Calculated properties

formula; method; remark; thermodynamic energy threshold E_thr at 0 K [eV]
reaction AlH2(SiH3)(g) + e⁻ → AlH2(g) + SiH3⁺(g) + 2e⁻; r2SCAN-D4//ωB97X-D3(BJ); not checked against measurements; 11.08
electron-induced dipolar dissociation of gaseous SnCl2(NH2) into SnCl2⁺ and NH2⁻; B2GP-PLYP-D3(BJ)//ωB97X-D3(BJ); not checked against measurements; 10.51
gas-phase dissociative ionization e⁻ + SnMe2Cl2 → SnMe2Cl + Cl⁺ + 2 e⁻; B2GP-PLYP-D3(BJ)//ωB97X-D3(BJ); not checked against measurements; 16.90
gas-phase ion-pair formation e⁻ + CuCp(PF3) → CuCp⁺ + PF3⁻ + e⁻; B2GP-PLYP-D3(BJ)//ωB97X-D3(BJ); not checked against measurements; 10.03
gas-phase ion-pair formation e⁻ + B(allyl)Me2 → B(allyl)Me⁺ + CH3⁻ + e⁻; B2GP-PLYP-D3(BJ)//ωB97X-D3(BJ); not checked against measurements; 10.37
Hf(SiH3)3⁻ + SiH3 channel of dissociative attachment to Hf(SiH3)4 in the gas phase; PBE0-D3(BJ)//ωB97X-D3(BJ); "not checked against measurements; a ground state's spin is unsure"; 0.86
the gas-phase ion-pair formation e⁻ + CuCl(C2H4) → CuCl⁻ + C2H4⁺ + e⁻; B2GP-PLYP-D3(BJ)//ωB97X-D3(BJ); not checked against measurements; 10.71
gas-phase ion-pair formation e⁻ + SnCl3(OMe) → SnCl3⁻ + OCH3⁺ (rearranged) + e⁻; r2SCAN-D4//ωB97X-D3(BJ); not checked against measurements; 6.25